Calculated properties

1. orthorhombic Zr$_{5}$Ge$_{4}$ [Pnma]: DFT (r2SCAN) formation energy per atom -0.92 eV per atom
2. triclinic C$_{24}$H$_{36}$N$_{2}$O$_{6}$ [P-1]: r²SCAN+rVV10 formation energy relative to the convex hull 111 meV atom⁻¹, cohesion energy 4.65 eV per atom, mass density 1.36 g cm⁻³
3. monoclinic hydronium hydrogen sulfate [P2$_{1}$/c]: r²SCAN+rVV10 shifted to the HSE06 gap optical absorption edge at 1 μm⁻¹ (direct transitions only) 8.97 eV, calculated blueshift of the absorption onset from the bandgap 1.09 eV, optical absorption edge at 10 μm⁻¹ (direct transitions only) 9.90 eV, α$_{dir}$(589 nm) 0.00 per μm, maximum theoretical PV efficiency for a 0.5-micrometer-thick absorber (direct absorption only) 0.0 %
4. Ba2Zn3Ga2 [C2/m]: DFT (r2SCAN) barium electric field gradient (V$_{zz}$) -6.98 ×10²¹ V/m², barium electric field gradient (EFG) asymmetry parameter 0.26, absolute value of the nuclear quadrupole coupling constant of barium 39.8 MHz, highest Ba NQR frequency 20.1 MHz, gallium electric field gradient (V$_{zz}$) 3.67 ×10²¹ V/m², gallium electric field gradient (EFG) asymmetry parameter 0.11
5. rhombohedral hafnium chloronitride [R-3m]: r²SCAN+rVV10 bandgap pressure coefficient α$_{P}$ -28.2 meV/GPa, calculated volume deformation potential of the band gap a$_{V}$ 1.16 eV, calculated rate of change of the minimum vertical gap with the natural logarithm of volume -0.51 eV, inverse volume compressibility 41.1 GPa
6. PdPt3Zn7 [Cmcm]: DFT (r2SCAN) width of the hyperbolic region 0.00 eV, mean interband ε″ (800–2500 nm) 45
7. monoclinic MgPdIn$_{3}$ [P2$_{1}$/c]: DFT (r2SCAN) absolute value of the nuclear quadrupole coupling constant of palladium 28.3 MHz, highest Pd NQR frequency 7.96 MHz
8. orthorhombic LiPbBrF$_{2}$ [Cmcm]: DFT (r2SCAN) r2SCAN E$_{g}$ w/o SOC 4.25 eV
9. Rb3Bi3US8 [#166]: r²SCAN+rVV10 mass density 5.09 g cm⁻³
10. TaPt14Cu [P4/mmm]: DFT (r2SCAN) average Ta Bader charge 1.89 e, average Pt Bader charge -0.17 e, average Cu Bader charge 0.51 e
11. trigonal Ti$_{3}$VIn$_{2}$C$_{2}$ [P3m1]: DFT (r2SCAN) titanium 3d density of states at the Fermi energy per eV per titanium atom 0.46, vanadium 3d density of states at the Fermi energy per eV per vanadium atom 0.79, indium 5s density of states at the Fermi energy per eV per indium atom 0.016, indium 5p density of states at the Fermi energy per eV per indium atom 0.084, carbon 2p density of states at the Fermi energy per eV per carbon atom 0.019
12. PdAgAu4 [C2/m]: DFT (r2SCAN) (remark: elastically unstable) mass density 16.2 g cm⁻³